Simulation summary

Al$_{2}$O$_{3}$ on InGaZnO$_{4}$ (both amorphous), O atom (bonded to 3 Al at 1.80 to 1.98 Å; 4.7 Å from the defect's centre; 1.2 Å into the amorphous Al2O3 from the interface) at an O vacancy (charge +2; 2.0 Å into the amorphous Al2O3 from the interface) in a stack by PBEsol ΔSCF on HSE06 geometries (remark: atoms' shifts narrowly missed their lab check; one small model of the interface; includes a wider rearrangement of the stack) => final-state contribution to the O 1s core-level shift relative to the same atom without the defect 0.13 eV
(0001)-oriented wurtzite-phase ZnO, surface-hydroxylated to 5.6 bridging OH groups/nm², surface O atom (bonded to H and 2 Zn; accepting an H bond from O; 0.2 Å above the adsorbate-free surface's top heavy atom) beside the adsorbed product of the step O-H* + GaMe3 → O-GaMe2* + CH4, adsorbed at an areal density of 0.92/nm² by r²SCAN ΔSCF on r²SCAN+rVV10 geometries (remark: its lab check passed, but had no case like this; the slab has an unscreened polarization field; the product may have lower forms) => screening component of the substrate-referenced oxygen 1s binding-energy shift 1.04 eV
SiO$_{2}$ on InGaZnO$_{4}$ (both amorphous), O atom (bonded to 1 Si at 1.59 Å and 1 In at 2.00 Å with an angle of 144°; 2.6 Å from the defect's centre; 1.1 Å into the amorphous SiO2 from the interface) at an O vacancy (charge +2; 1.3 Å into the amorphous InGaZnO4 from the interface) in a stack by PBEsol ΔSCF on HSE06 geometries (remark: atoms' shifts narrowly missed their lab check; one small model of the interface; includes a wider rearrangement of the stack; atoms move off their sites; includes this model's interface dipole) => O 1s CLS, screening part (ref. mean line inside defect-free a-InGaZnO$_{4}$) 0.99 eV
alpha-quartz SiO$_{2}$ [P3$_{2}$21, No. 154], S$_{O}$-V$_{Si}$ associate, charge +2, atom: O with 3 Si at 1.77 to 1.82 Å, 1.8 Å from the defect by r²SCAN ΔSCF (remark: such values missed their lab check) => core-hole screening component of the oxygen 1s XPS chemical shift vs. the defect-free crystal -0.38 eV